Compound; Space group; Functional; Calculated direct band gap [eV]
ZrSn2S3Se3; No. 8; r2SCAN+D3(BJ); 1.023